{"compound": "O interstitial in amorphous In-Ga-Zn-O (In:Ga:Zn = 1:3:6)", "system": "charge 0, as a peroxide ion, with O bonded to Zn at 2.04 Å, In at 2.27 Å, Zn at 2.34 Å, and O bonded to Zn at 1.99 Å, Zn at 2.12 Å", "method": "r²SCAN", "remark": "a learned potential made the glass", "oxygen–oxygen bond length [angstrom]": 1.520, "highest defect-mode frequency in the harmonic, fixed-host approximation [cm-1]": 802, "average Bader charge of those O atoms [e]": -0.71}
{"compound": "an interstitial O2 molecule in amorphous InGaZnO4 of low density (5.24 g/cm³)", "system": "charge -1, as a superoxide ion, with O bonded to Zn at 2.04 Å, and O bonded to Zn at 2.07 Å", "method": "r²SCAN", "remark": "a learned potential made the glass", "oxygen–oxygen bond length [angstrom]": 1.330, "highest defect-mode frequency in the harmonic, fixed-host approximation [cm-1]": 1177, "average Bader charge of those O atoms [e]": -0.38}
{"compound": "interstitial O in amorphous In-Ga-Zn oxide (In:Ga:Zn = 1:4:1)", "system": "charge 0, as a peroxide ion, with O bonded to Ga at 2.06 Å, In at 2.26 Å, Zn at 2.29 Å, and O bonded to Ga at 1.97 Å, In at 2.17 Å", "method": "r²SCAN", "remark": "a learned potential made the glass", "oxygen–oxygen bond length [angstrom]": 1.468, "highest defect-mode frequency in the harmonic, fixed-host approximation [cm-1]": 924, "average Bader charge of those O atoms [e]": -0.72}
{"compound": "interstitial O₂ molecule in amorphous In-Ga-Zn oxide (In:Ga:Zn = 3:2:1)", "system": "charge -1, as a superoxide ion, with O bonded to Zn at 2.17 Å, and O bonded to In at 2.31 Å", "method": "r²SCAN", "remark": "a learned potential made the glass", "oxygen–oxygen bond length [angstrom]": 1.334, "highest defect-mode frequency in the harmonic, fixed-host approximation [cm-1]": 1157, "average Bader charge of those O atoms [e]": -0.41}
{"compound": "interstitially incorporated O₂ molecule in amorphous indium-zinc oxide (In:Zn molar ratio of 1:1)", "system": "charge -1, as a superoxide ion, with O bonded to Zn at 1.99 Å, Zn at 2.09 Å, and O bonded to Zn at 2.32 Å, In at 2.41 Å", "method": "r²SCAN", "remark": "a learned potential made the glass", "oxygen–oxygen bond length [angstrom]": 1.349, "highest defect-mode frequency in the harmonic, fixed-host approximation [cm-1]": 1065, "average Bader charge of those O atoms [e]": -0.45}
{"compound": "O interstitial in amorphous In-Ga-O (In:Ga = 1:2)", "system": "charge 0, as a peroxide ion, with O bonded to Ga at 1.95 Å, In at 2.18 Å, and O bonded to In at 2.14 Å, In at 2.15 Å", "method": "r²SCAN", "remark": "a learned potential made the glass", "oxygen–oxygen bond length [angstrom]": 1.469, "highest defect-mode frequency in the harmonic, fixed-host approximation [cm-1]": 894, "average Bader charge of those O atoms [e]": -0.69}
{"compound": "O interstitial in amorphous In-Ga-Zn-O (In:Ga:Zn = 5:1:3)", "system": "charge 0, as a peroxide ion, with O bonded to Zn at 1.97 Å, In at 2.35 Å, and O bonded to In at 2.11 Å, In at 2.16 Å", "method": "r²SCAN", "remark": "a learned potential made the glass", "oxygen–oxygen bond length [angstrom]": 1.476, "highest defect-mode frequency in the harmonic, fixed-host approximation [cm-1]": 884, "average Bader charge of those O atoms [e]": -0.71}
{"compound": "O interstitial in amorphous In-Ga-Zn-O (In:Ga:Zn = 1:1:2)", "system": "charge 0, as a peroxide ion, with O bonded to In at 2.17 Å, Zn at 2.25 Å, In at 2.31 Å, and O bonded to Zn at 1.95 Å, In at 2.12 Å", "method": "r²SCAN", "remark": "a learned potential made the glass", "oxygen–oxygen bond length [angstrom]": 1.487, "highest defect-mode frequency in the harmonic, fixed-host approximation [cm-1]": 882, "average Bader charge of those O atoms [e]": -0.71}
{"compound": "self-trapped holes (peroxide, charge state +2) in amorphous In-Zn-O (In:Zn = 1:3)", "system": "charge +2, as a peroxide ion, with O bonded to Zn at 1.96 Å, Zn at 2.02 Å, Zn at 2.08 Å, and O bonded to Zn at 2.10 Å, Zn at 2.14 Å, Zn at 2.32 Å", "method": "r²SCAN", "remark": "a learned potential made the glass; the holes would rather be in the valence band", "oxygen–oxygen bond length [angstrom]": 1.526, "highest defect-mode frequency in the harmonic, fixed-host approximation [cm-1]": 779, "average Bader charge of those O atoms [e]": -0.71}
{"compound": "interstitial O₂ molecule in amorphous In-Ga-Zn oxide (In:Ga:Zn = 3:1:2)", "system": "charge -2, as a peroxide ion, with O bonded to In at 2.32 Å, In at 2.33 Å, In at 2.45 Å, and O bonded to Ga at 1.99 Å, In at 2.20 Å", "method": "r²SCAN", "remark": "a learned potential made the glass", "oxygen–oxygen bond length [angstrom]": 1.472, "highest defect-mode frequency in the harmonic, fixed-host approximation [cm-1]": 874, "average Bader charge of those O atoms [e]": -0.70}
{"compound": "interstitial O in amorphous In-Ga-Zn oxide (In:Ga:Zn = 4:2:3)", "system": "charge 0, as a peroxide ion, with O bonded to Zn at 1.91 Å, In at 2.18 Å, and O bonded to In at 2.22 Å, In at 2.28 Å, In at 2.31 Å", "method": "r²SCAN", "remark": "a learned potential made the glass", "oxygen–oxygen bond length [angstrom]": 1.503, "highest defect-mode frequency in the harmonic, fixed-host approximation [cm-1]": 864, "average Bader charge of those O atoms [e]": -0.72}
{"compound": "O interstitial in amorphous In-Zn-O (In:Zn = 5:1)", "system": "charge 0, as a peroxide ion, with O bonded to In at 2.19 Å, In at 2.20 Å, In at 2.64 Å, and O bonded to In at 2.13 Å, In at 2.29 Å", "method": "r²SCAN", "remark": "a learned potential made the glass", "oxygen–oxygen bond length [angstrom]": 1.469, "highest defect-mode frequency in the harmonic, fixed-host approximation [cm-1]": 877, "average Bader charge of those O atoms [e]": -0.70}
{"compound": "interstitial O₂ molecule in amorphous In-Ga-Zn oxide (In:Ga:Zn = 1:3:2)", "system": "charge -1, as a superoxide ion, with O bonded to Ga at 2.02 Å, and O bonded to In at 2.17 Å", "method": "r²SCAN", "remark": "a learned potential made the glass", "oxygen–oxygen bond length [angstrom]": 1.325, "highest defect-mode frequency in the harmonic, fixed-host approximation [cm-1]": 1177, "average Bader charge of those O atoms [e]": -0.39}
{"compound": "interstitially incorporated O₂ molecule in amorphous indium-zinc oxide (In:Zn molar ratio of 2:1)", "system": "charge -2, as a peroxide ion, with O bonded to Zn at 2.12 Å, Zn at 2.12 Å, and O bonded to Zn at 1.94 Å, In at 2.26 Å", "method": "r²SCAN", "remark": "a learned potential made the glass", "oxygen–oxygen bond length [angstrom]": 1.502, "highest defect-mode frequency in the harmonic, fixed-host approximation [cm-1]": 818, "average Bader charge of those O atoms [e]": -0.71}
{"compound": "O interstitial in amorphous In-Ga-O (In:Ga = 3:1)", "system": "charge 0, as a peroxide ion, with O bonded to Ga at 2.04 Å, In at 2.14 Å, and O bonded to In at 2.16 Å, In at 2.32 Å, In at 2.40 Å", "method": "r²SCAN", "remark": "a learned potential made the glass", "oxygen–oxygen bond length [angstrom]": 1.457, "highest defect-mode frequency in the harmonic, fixed-host approximation [cm-1]": 937, "average Bader charge of those O atoms [e]": -0.71}
{"compound": "an interstitial O2 molecule in amorphous Ga2O3", "system": "charge -1, as a superoxide ion, with O bonded to no metal, and O bonded to Ga at 2.05 Å", "method": "r²SCAN", "remark": "a learned potential made the glass; in a larger cell the conduction band may take its electrons", "oxygen–oxygen bond length [angstrom]": 1.322, "highest defect-mode frequency in the harmonic, fixed-host approximation [cm-1]": 1177, "average Bader charge of those O atoms [e]": -0.40}
{"compound": "interstitial O₂ molecule in amorphous In-Ga-Zn oxide (In:Ga:Zn = 2:1:3)", "system": "charge 0, as a triplet O2 molecule, with O bonded to Zn at 2.15 Å, and O bonded to no metal", "method": "r²SCAN", "remark": "a learned potential made the glass", "oxygen–oxygen bond length [angstrom]": 1.221, "highest defect-mode frequency in the harmonic, fixed-host approximation [cm-1]": 1466, "average Bader charge of those O atoms [e]": -0.10}
{"compound": "defect of charge +2 consisting of holes self-trapped as a peroxide in an amorphous oxide of indium, gallium and zinc in the atomic ratio 2:1:2", "system": "charge +2, as a peroxide ion, with O bonded to In at 2.21 Å, In at 2.31 Å, Zn at 2.42 Å, and O bonded to Ga at 2.06 Å, Zn at 2.19 Å, Zn at 2.20 Å", "method": "r²SCAN", "remark": "a learned potential made the glass; the holes would rather be in the valence band", "oxygen–oxygen bond length [angstrom]": 1.505, "highest defect-mode frequency in the harmonic, fixed-host approximation [cm-1]": 812, "average Bader charge of those O atoms [e]": -0.71}
{"compound": "O interstitial in amorphous In-Ga-Zn-O (In:Ga:Zn = 5:1:6)", "system": "charge 0, as a peroxide ion, with O bonded to Zn at 2.15 Å, In at 2.26 Å, Zn at 2.45 Å, and O bonded to Zn at 2.01 Å, In at 2.23 Å, Ga at 2.32 Å", "method": "r²SCAN", "remark": "a learned potential made the glass", "oxygen–oxygen bond length [angstrom]": 1.493, "highest defect-mode frequency in the harmonic, fixed-host approximation [cm-1]": 865, "average Bader charge of those O atoms [e]": -0.73}
{"compound": "interstitial O₂ molecule in amorphous In-Ga-Zn oxide (In:Ga:Zn = 1:1:4)", "system": "charge -1, as a superoxide ion, with O bonded to Zn at 2.14 Å, In at 2.32 Å, and O bonded to Zn at 2.18 Å, Zn at 2.19 Å", "method": "r²SCAN", "remark": "a learned potential made the glass", "oxygen–oxygen bond length [angstrom]": 1.345, "highest defect-mode frequency in the harmonic, fixed-host approximation [cm-1]": 1067, "average Bader charge of those O atoms [e]": -0.45}
{"compound": "gaseous O3", "system": "name: ozone", "method": "ωB97X-D3(BJ)", "oxygen–oxygen bond length [angstrom]": 1.268, "O-O-O angle [degrees]": 116}
{"compound": "interstitially incorporated O₂ molecule in amorphous indium-zinc oxide (In:Zn molar ratio of 1:5)", "system": "charge 0, as a triplet O2 molecule, with O bonded to no metal, and O bonded to Zn at 2.27 Å", "method": "r²SCAN", "remark": "a learned potential made the glass", "oxygen–oxygen bond length [angstrom]": 1.227, "highest defect-mode frequency in the harmonic, fixed-host approximation [cm-1]": 1402, "average Bader charge of those O atoms [e]": -0.12}
{"compound": "self-trapped holes (peroxide, charge state +2) in amorphous Ga-Zn-O (Ga:Zn = 1:1)", "system": "charge +2, as a peroxide ion, with O bonded to Ga at 1.89 Å, Ga at 2.15 Å, and O bonded to Zn at 2.08 Å, Zn at 2.13 Å, Zn at 2.17 Å", "method": "r²SCAN", "remark": "a learned potential made the glass; the holes would rather be in the valence band", "oxygen–oxygen bond length [angstrom]": 1.484, "highest defect-mode frequency in the harmonic, fixed-host approximation [cm-1]": 883, "average Bader charge of those O atoms [e]": -0.71}
{"compound": "interstitially incorporated O₂ molecule in amorphous gallium-zinc oxide (Ga:Zn molar ratio of 5:1)", "system": "charge -2, as a peroxide ion, with O bonded to Ga at 1.93 Å, Ga at 2.02 Å, and O bonded to Ga at 1.97 Å, Ga at 2.09 Å", "method": "r²SCAN", "remark": "a learned potential made the glass", "oxygen–oxygen bond length [angstrom]": 1.437, "highest defect-mode frequency in the harmonic, fixed-host approximation [cm-1]": 984, "average Bader charge of those O atoms [e]": -0.71}